Simulation summary

O(2×1)/Mo(110) with threefold-hollow adsorption at θ_O = 0.5, Si atom (bonded to 3 H and N; Si-N 1.75 Å) of intact adsorbed trisilylamine, surface concentration Γ = 0.89 nm⁻² by PBEsol ΔSCF on r2SCAN+rVV10 geometries (remark: not checked against measurements; at best metastable, as a reacted form is lower) → chemical shift of the silicon 2p3/2 binding energy relative to silicon bound to 3 H and N in SiH3(NSi2H6) vapour, after adding the work function that the surface has before adsorption -0.81 eV
interstitial N2 molecule in amorphous In-Ga-Zn oxide (In:Ga:Zn = 1:1:4), vs. gas-phase N2, Fermi level set to the CB edge, site by a void, relaxed structure for q = 0: N2 molecule, zero metal coordination on each N by DD-PBE0 (remark: a learned potential made the glass; not checked against measurements; without dispersion; one site in one model) → E_f (q = 0) 1.21 eV
amorphous SiO2 surface with an OH density of 4.1 nm⁻², reaction O-H* + (O)2WCl3* → (O)3WCl2* + HCl (later ligand exchange; following O-H* + WCl5 → O-WCl4* + HCl and then O-H* + O-WCl4* → (O)2WCl3* + HCl; the grafted W is bonded to two O of the surface), 1.45 nm² simulation cell by r2SCAN+rVV10 (remark: may be largely strain; one patch of a glass that a learned potential made) → length of the newly formed W-O bond in the product 1.88 Å
orthorhombic ordered Hf0.5Zr0.5O2 (No. 65), substitutional Gd impurity at the Hf site (Gd_Hf) by DD-RSH-CAM (remark: a lower state may be missing; the carriers may be the host's own; a charge may not be stable; a further charge may be stable; this method missed its lab check) → max. stable charge state q 1 e
Ta(CH3)3Cl2* + SiI3* → Ta(CH3)3Cl* + SiClI3* step on the (10-12) surface of TaSi2 with Si termination by r2SCAN+rVV10//rev-vdW-DF2 (remark: the same calculation in rev-vdW-DF2 missed its lab check) → activation energy Ea (reference: reactants adsorbed separately) 2.01 eV
gas-phase ion-pair formation e⁻ + MeOCH2CH2OMe → CH3OCH2CH2OCH2⁺ (rearranged) + H⁻ + e⁻, parent molecule: 1,2-dimethoxyethane by B2GP-PLYP-D3(BJ)//ωB97X-D3(BJ) (remark: not checked against measurements) → reaction threshold energy from thermochemistry at 0 K 9.66 eV
gas-phase reaction BEt3 → BEt2 + Et by a collision-limit estimate on ωB97M(2)//PBE0-D3(BJ) (remark: not checked against measurements) → maximum possible log10 k∞ at 200 °C, k∞ in s⁻¹ -25.7, maximum possible log10 k∞ at 300 °C, k∞ in s⁻¹ -17.5, maximum possible log10 k∞ at 400 °C, k∞ in s⁻¹ -11.8
OH-terminated amorphous InGaZnO4 (6.9 OH nm⁻²), F atom (in F6Mo; bonded to Mo, and to In of the surface; one of 2 alike) of reacted MoF6 (turned into F6MoO (with O from the slab, on In and Zn)), surface concentration Γ = 0.86 nm⁻² by PBEsol ΔSCF on r2SCAN+rVV10 geometries (remark: its lab check passed, but had no case like this; one small patch, and a learned potential made the glass; the surface is metastable, as it has a lower form; other products may be lower) → F 1s core ionization energy (relative to the vacuum level of the surface with no adsorbate, calibrated using one experimental peak) 689.52 eV
a-Si3N4 slab terminated by NH2 (4.3 nm⁻²) and NH (4.3 nm⁻²), reaction Mo(CO)6 → MoC6O6(NH2)* (in which the surface's Si-N bond parts, with what it took from the surface in brackets) at a full inhibitor layer of 2,2,6,6-tetramethyl-3,5-heptanedione (enol) (bound by Hthd + NH2* → C11H19O2* + NH3; 1.7 per nm²), 1.16 nm² supercell, gas pressure 10 Pa by transition-state theory on rev-vdW-DF2//r2SCAN+rVV10 (remark: not checked against measurements; from a constrained structure, not a true saddle; its edge-sharing tetrahedra may be unusually reactive; one patch of a glass that a learned potential made; the final products' energy is unknown; the slab has a lower form; with estimated vibrations) → log10(r_net / s⁻¹) per site at 150 °C, competing reactions neglected -53.1, log10(r_net / s⁻¹) per site at 250 °C, competing reactions neglected -43.0, log10(r_net / s⁻¹) per site at 350 °C, competing reactions neglected -36.2
cubic nickel disilicide (No. 225), free-standing (100) slab, 0.72 nm thick,, 5-atomic-layer slab, Si termination on both surfaces, 300 K, current ∥ [001] by r2SCAN meta-GGA (remark: not checked against measurements) → width-normalised Sharvin conductance GSh/W 9.66 G₀/nm, Sharvin conductance per unit area 1.04 ×10¹⁵ S/m², area-normalized ballistic conductance relative to bulk 2.00, σ/σ_bulk in the constant relaxation time approximation with τ = τ_bulk 2.37
gas-phase reaction CH3NHCH2CH2N(CH3)CH3 → CH3NHCHCH2 + HN(CH3)2 by r2SCAN+rVV10//PBE0-D3(BJ) (remark: not checked against measurements) → enthalpy of reaction at 298 K 44.0 kJ mol⁻¹
gas-phase dissociative electron attachment e⁻ + ZnEt(SMe) → Zn(SMe)⁻ + C2H5 by CCSD(T)//ωB97X-D3(BJ) (remark: not checked against measurements) → reaction threshold energy from thermochemistry at 0 K 1.26 eV